Calculated properties

- strained H:Si(001)-2×1 (ε∥ = −3.0%), neutral N atom on Si's site, simulation box cross-sectional area: 2.22 nm2: rev-vdW-DF2//r2SCAN+rVV10 (remark: r2SCAN+rVV10 missed its lab check) segregation energy from the ninth atomic layer to the top atomic layer, with that site's H gone to the gas as ½ H2 (negative if favourable) -1.34 eV